Computed values

Q: What does HSE06 give for MgCu2GeTe3Se in Cm (on the lattice of MgCu2SiTe3Se)?
A: The calculated smallest direct gap is 1.094 eV.